Computed values

reaction Co(iPr-amd)2* → Co(CH3CH(CH2)NC(CH3)NCH(CH3)CH3)(iPr-amd)* + H* on Co/Si-terminated CoSi(100) precovered with 14.1 Si per nm², 1.56 nm² cell, iPr-amd: N,N'-diisopropylacetamidinate | harmonic transition-state theory on r²SCAN+rVV10//rev-vdW-DF2 (remark: the same calculation in rev-vdW-DF2 missed its lab check on clean surfaces' barriers; the surface itself rearranges; DFT didn't follow the whole path; the slab's lower magnetic state isn't used; may be too fast, as any rise to the separated fragments isn't counted; may be bound too weakly, as this method favours another spin) | log10 of the forward rate constant in s⁻¹ (200 °C) -9.6 | log10 of the forward rate constant in s⁻¹ (300 °C) -5.7 | log10 of the forward rate constant in s⁻¹ (400 °C) -2.9 | log10 of the reaction probability per collision from the gas (300 °C) -11.9
hydroxylated monoclinic HfO<sub>2</sub>(001) surface carrying 7.6 bridging OH per nm², ordered monolayer of the silanetriol C4H12O3Si (O-H* + R-Si(OH)3 → O-Si(OH)2R* + H2O, R = butyl), 3.79 molecules per nm², 1 per cell | BEEF-vdW on rev-vdW-DF2 geometries (remark: not checked against measurements; the silanes aren't cross-linked) | reaction energy per molecule (from the uncoated surface and the gas, negative if favourable) -0.82 eV
amorphous In-Zn oxide (In:Zn = 1:1), H atom (neighbours Zn at 1.66 Å (which has 3 O), Zn at 1.81 Å (3 O); nearest O at 2.36 and 2.55 Å) at an O vacancy with one H 2.2 Å away (charge -1; as H on metal; the missing O was bonded to 2 In and 1 Zn; the metals nearest to the vacant site are Zn at 1.7 Å, In at 1.7 Å, In at 1.9 Å, Zn at 3.1 Å and Zn at 3.5 Å) | r²SCAN (remark: such values missed their lab check, which had only other elements; a learned potential made the glass; it may ionize in a larger cell; metals trap two of the electrons, and in HSE06 such forms are almost never as stable as charge +1) | quadrupole coupling C_Q of ²H 0.068 MHz | field-gradient asymmetry η 0.11
clean Ge(111)-2x2, adatom model, reaction InCl3(g) → InCl2* + Cl* (dissociative adsorption; InCl2 goes to the Ge rest atom and Cl to the Ge adatom) at an adatom and the nearest rest atom (bare Ge and bare Ge), 1.66 nm² cell | r²SCAN+rVV10 (remark: not checked against measurements) | adsorption energy before reaction (negative if bound) -2.08 eV | reaction energy (from the separated reactants to the product) -1.73 eV
lone hafnium adatom on suspended monolayer graphene with a subnanometre one-ring pore (six C atoms removed) whose 6 edge atoms are each capped by one fluorine atom | r²SCAN+rVV10 (remark: not checked against measurements; a trap on the path costs more to leave) | barrier to pass through the sheet from where it lands 0.36 eV
4H-SiC, Cl-Sc pair (Cl<sub>C</sub>–Sc<sub>Si</sub>), in its lowest form at each charge | DD-r²SCAN (remark: not checked against measurements) | relaxation volume (charge +1, Fermi level at the valence band top) 19.7 Å³ | relaxation volume (charge +1, Fermi level at the conduction band bottom) 20.2 Å³ | slope of the formation energy with tensile biaxial strain in the (001) plane (charge +1, Fermi level at the valence band top) -726 meV/% | slope of the formation energy with tensile strain under uniaxial stress along [100] (charge +1, Fermi level at the valence band top, minimum over orientations) -294 meV/% | slope of the formation energy with tensile strain under uniaxial stress along [100] (charge +1, Fermi level at the valence band top, maximum over orientations) -280 meV/%
Q³ α-cristobalite SiO<sub>2</sub>(101) surface (4.9 SiOH nm⁻²), band of the Hf-C stretch of CH bonded to two C and Hf (mixed with the skeletal bend at CH bonded to two C and Hf; 2 modes per cell) at the reacting site after the step O-H* + HfCp2Me2 → O-Hf(C5H5)2Me* + CH4, 1.6 nm² cell | GGA-PBEsol (remark: the product may have lower forms) | mean length of the stretching bonds 2.488 Å
PdSi (Pnma), MnP-type structure, axes b < a < c, in shear on (010) along [100], other stresses relaxed | r²SCAN (remark: this method missed its lab check) | ideal shear strength (first peak of the true stress) 8.99 GPa | ratio of the ideal strength to the shear modulus 0.110
gaseous GeHFCl2, name: dichlorofluorogermane | binary-encounter-Bethe (BEB) theory on G0W0 levels//ωB97X-D3(BJ) (remark: not checked against measurements) | electron-impact ionization rate coefficient (Maxwellian electrons, kT = 2 eV) 1.1e-16 m³/s | electron-impact ionization rate coefficient (Maxwellian electrons, kT = 3 eV) 1.3e-15 m³/s | electron-impact ionization rate coefficient (Maxwellian electrons, kT = 5 eV) 1.1e-14 m³/s | electron-impact ionization rate coefficient (Maxwellian electrons, kT = 10 eV) 6.6e-14 m³/s
IrO<sub>2</sub> (P4<sub>2</sub>/mnm), gallium impurity atoms dissolved, rich limits set by the pure elements or spontaneous vacancies, ignoring other compounds | r²SCAN (remark: not checked against measurements) | equilibrium activation energy of diffusion as an interstitial, from its most stable site (Ir-rich) 4.80 eV | equilibrium activation energy of diffusion as an interstitial, from its most stable site (O-rich) 7.66 eV
polar orthorhombic ZrO<sub>2</sub> (space group 29) with cation-site Zn at 3.12% and compensating O vacancies on 1.56% of the O sublattice, (111) film at +2% biaxial strain, one quasi-random Zr31ZnO63 cell, uniform polarization reversal through the tetragonal structure | GGA-PBEsol (remark: not checked against measurements) | switching barrier 15.7 meV per formula unit | energy of the reversed state relative to the start, with the dopants left in place 4.8 meV per formula unit | spontaneous polarization (half the charge switched along c) 43.6 μC/cm²
monoclinic ZrO<sub>2</sub> (P2<sub>1</sub>/c), Nb-vacancy pair (Nb<sub>Zr</sub>–V<sub>O</sub>), charge +2, spin 1/2, on the O site with 3 Zr at a mean 2.09 Å, about C1 symmetry, nucleus: Nb with 6 O at 1.93 to 2.24 Å, part of the defect and with the most spin | HSE (remark: transition-metal guests' couplings missed their lab check; much of the isotropic part may be the PAW potential's error; the PAW potential put a test molecule's isotropic part far off; the orbital term is left out, and may be large) | principal ⁹³Nb hyperfine value (smallest in size) -86.8 MHz | principal ⁹³Nb hyperfine value (middle in size) 165 MHz | principal ⁹³Nb hyperfine value (largest in size) 195 MHz | core-polarization part of the isotropic ⁹³Nb hyperfine coupling -36.6 MHz